Task: estimate the rSCAN result for a neutral Mo-on-W antisite in Mo7W (Im-3m) (32-atom cell).
Answer: density of states within about 0.4 eV of the Fermi level 0.600 states/eV per atom